formula  symmetry  system  functional  remark  result
the reaction Ir(acac)3* → Ir(CH3C(O)CC(CH3)O)(acac)2* + H* on Ir(111) precovered with 5.0 O per nm²  -  1.61 nm² cell, acac: acetylacetonate  harmonic transition-state theory on rev-vdW-DF2  this method missed its lab check on clean surfaces' barriers; any barrier to entering the layer is left out; may be too fast, as any rise to the separated fragments isn't counted  log10(reaction probability per collision from the gas) at 300 °C, site blocking by the layer ignored -0.2
amorphous SiO2 film surface with an areal OH density of 4.1/nm²  -  reaction O-H* + HfCp(NMe2)3 → O-Hf(C5H5)(NMe2)2* + HNMe2 (HfCp(NMe2)3 = (cyclopentadienyl)tris(dimethylamido)hafnium) at a full inhibitor layer of 2,2,6,6-tetramethyl-3,5-heptanedione (enol) (bound by Hthd + OH* → C11H19O2* + H2O; 1.4 per nm²), less one molecule per cell,, 1.45 nm² cell, gas at 10 Pa  transition-state theory on r²SCAN+rVV10  not checked against measurements; from a constrained structure, not a true saddle; one patch of a glass that a learned potential made; the slab has a lower form; with estimated vibrations  Arrhenius activation energy of the surface reaction starting from the adsorbed state at 250 °C 0.06 eV; lg(A/s⁻¹) for the forward reaction of the adsorbed reactant, T = 250 °C 10.2; log k (base 10, k in s⁻¹) for the surface reaction from the adsorbed state at 250 °C 9.7; log10 of the reverse rate constant in s⁻¹ at 250 °C 5.8; lg of the reactive collision probability at the surface at 250 °C -0.6
P42/nmc-phase ZrO2 whose cation sites are 6.25% Gd and whose O sites are 1.56% vacant, the vacancies compensating the dopant  -  clamped to the polar phase's (001) plane at -3% biaxial strain, in its own lowest orientation, one quasi-random Zr30Gd2O63 cell  r²SCAN+rVV10  this method missed its lab check  average clamped static dielectric constant 34.1; out-of-plane static permittivity at constant strain, with the four-fold axis perpendicular to the film 20.4; smallest principal component of the clamped static dielectric tensor 20.4; middle eigenvalue of the static dielectric tensor at fixed strain 39.8; largest principal low-frequency dielectric constant, clamped (fixed strain) 42.1
SiO2 (amorphous, Si:OH = 6:1, model formula Si36O75H6)  -  reaction Si-OH + NH3 → Si-NH2 + H2O of one molecule with one Si-OH bond, mean over 3 typical bonds  rev-vdW-DF2 on r²SCAN+rVV10 geometries  barely checked against measurements; the glass is a bond-switching model; probably about 0.2 eV too low, to judge by coupled cluster on molecules  transition-state energy relative to the gas-phase molecule and pristine glass 1.21 eV; activation energy relative to the molecule's lowest-energy state next to the bond 1.57 eV
Al on Ga's site with added F near the interface of amorphous SiO2 on amorphous InGaZnO4 (model 2)  -  4.1 Å into the amorphous InGaZnO4 from interface 1  HSE06  one site in one model  net spin moment of the cell at charge +1 0.00 μ_B
nitrided SiO2/4H-SiC (polar faces)  -  O atom (bonded to 1 H at 1.03 Å and 1 Si at 1.58 Å with an angle of 126°; bonded to the added H; 1.5 Å into the amorphous SiO2 from the interface at the C face (000-1) of 4H-SiC) at interstitial H (charge -1; 0.7 Å into the amorphous SiO2 from the interface at the C face (000-1) of 4H-SiC) in a stack  HSE06 ΔSCF  atoms' shifts narrowly missed their lab check; one small model of the interface; the H stays a proton, with its electrons on the stack's own atoms  O 1s CLS vs. mean BE inside defect-free a-SiO2 -2.03 eV
a 4-atom Ag cluster on monolayer h-BN  -  lowest form found, unreacted with the surface  rev-vdW-DF2  the same calculation in r2SCAN+rVV10 missed its lab check  cluster binding energy per atom vs. separated adatoms on the surface (positive = bound) 1.16 eV; detachment energy of one atom to an isolated adatom 1.94 eV; per-atom energy with the bulk metal as zero 1.42 eV; average energy per atom needed to remove all atoms of the cluster from the surface to vacuum as free atoms 1.35 eV; energy to split into supported clusters of 2 and 2 atoms 0.98 eV
clean (0001) facet of Ru  -  reaction Hf(NMe2)4 → C8H23HfN4* + H* (by C-H scission; Hf(NMe2)4 = tetrakis(dimethylamido)hafnium) at a full inhibitor layer of benzotriazole (bound by benzotriazole → C6H5N3*; 1.9 per nm²), 1.57 nm² cell  rev-vdW-DF2//r²SCAN+rVV10  not checked against measurements  transition-state energy referenced to the reactants at infinite separation -0.31 eV; Ea from the adsorbed state 0.67 eV; change in transition-state energy due to the inhibitor (inhibited − uninhibited, most favorable site on each) 2.53 eV; ΔE_rxn (separated reactants → adsorbed products) -0.85 eV
wurtzite GaN  P63mc  H on N's site, neutral, H relaxed off the site, like an interstitial beside a vacancy, 1e20 defects/cm³, averaged over directions  HSE06 (partly with r²SCAN force constants) + T-matrix and Boltzmann transport  the same calculation in r2SCAN missed its lab check; from a small supercell, whose images affect the defect strongly  lattice thermal conductivity (T = 300 K, boundary mean free path Λb = 20 nm) 16.1 W/(m·K); lattice thermal conductivity (T = 300 K, boundary mean free path Λb = 100 nm) 31.9 W/(m·K); lattice thermal conductivity (T = 300 K, boundary mean free path Λb = 1000 nm) 49.9 W/(m·K)
(-211) twin grain boundary in monoclinic HfO2  -  -  HSE06  from thin grains and few k-points, so it can be tenths of an eV off; the two grains' band edges are offset, which narrows the gap  calculated Eg 5.52 eV; topmost occupied level with respect to the bulk VBM 0.15 eV; energy of the lowest empty state relative to the bulk conduction-band edge 0.15 eV
interstitial H at the interface between SiO2 and Si0.5Ge0.5(001) strained to the Si lattice  -  2.1 Å into the Si0.5Ge0.5 from interface 1, bonded to 2 Si at charge +1, bonded to 1 Si at charge -1  HSE06  one site in one model  net spin moment of the cell at charge +1 0.00 μ_B; shortest bond length of the H atom, to Si, charge state +1 1.694 Å; IAO charge of the H atom, charge state +1 -0.19 e
gaseous Si(CF3)4  -  -  PBE0-D3(BJ)  -  Si-C bond length (central atom to ligand) 1.935 Å; IAO charge on the central Si 0.87 e; Bader charge of the central Si atom 2.73 e
Si(100)-(2×1):Cl with one Cl on each dimer atom  -  etch step (*Si)2SiCl2 + H(g) → (*Si)SiHCl2 + *Si• (H• breaking the Si-Si back bond; once the site has reacted with 1 Cl2), 1.18 nm² cell  rev-vdW-DF2//r²SCAN+rVV10  not checked against measurements; includes the strain of a crowded layer  adsorption energy of the reactant in the initial state, negative when bound -0.09 eV; energy change from the separated reactants to the product -2.33 eV
gas-phase reaction CH3N(CH3)CH2CHNCH3 → CH3NCHCH2 + N(CH3)2  -  -  r²SCAN+rVV10//PBE0-D3(BJ)  not checked against measurements  enthalpy change for the reaction at 298 K 236.6 kJ mol⁻¹
hydroxylated α-Al2O3(0001), with 15.3 bridging OH per nm²  -  band of the O-H stretch of weakly hydrogen-bonded OH bonded to two Al (3 modes per cell) at the reacting site before the step O-H* + O-HfCl3* → (O)2HfCl2* + HCl (earlier: HfCl4 binds at O-H and loses Cl as HCl), 1.4 nm² cell  r²SCAN+rVV10  not checked against measurements  IR band intensity per simulation cell (electric field along the surface normal) 240 km/mol
a (001) superlattice of rutile TiO2 and GeO2  -  2 and 1 cation planes in turn, stress-free, space group P21/c, the ideal rutile cell's axes a ≤ b  GGA-PBEsol  the same calculation in r2SCAN+rVV10 missed its lab check; undoped rutile TiO2 comes out much too soft  frequency of the a-polarised soft phonon 124 cm⁻¹; soft-mode wavenumber along b 124 cm⁻¹; soft phonon frequency for polarization along c 244 cm⁻¹; soft-mode fraction of the ionic dielectric constant along a 0.23; fractional soft-mode contribution to ε_ion along b 0.18; c-axis soft-mode contribution normalized to the c-axis ionic dielectric constant 0.60